Calculated properties

Calculations on Mg4Fe8(PO4)(SO4)7F8 in P1 with r²SCAN+U (remark: the magnetic order is undecided) yield a net spin moment of 0.02 μ_B/atom.